{"formula": "tysonite lanthanum trifluoride", "sg": "P-3c1, #165", "xc": "hybrid DFT (HSE06)", "computed band gap E_g [eV]": 9.83, "experiment": "band gap 9.7 eV"}
{"formula": "Si(001) with 1 Si removed and 1 Ge, 4 O and 1 H atoms added (configuration 237750)", "xc": "DFT (r2SCAN)", "energy relative to the initial configuration [eV]": -5.90}